Simulation summary

Sn3S2Se (C2/c)
functional: PBEsol
formation energy from the elements: -0.45 eV atom⁻¹

In₃GaSb₂As₂ (Pmm2)
functional: PBEsol
formation energy from the elements: -0.12 eV atom⁻¹

Hg₆Se₅Te (R3)
functional: PET-OMAD-S (machine-learned potential)
formation energy from the elements: -0.19 eV atom⁻¹

chalcopyrite cadmium germanium arsenide
functional: PBEsol
formation energy from the elements: -0.05 eV atom⁻¹
expt.: formation enthalpy = -64.8 kJ/mol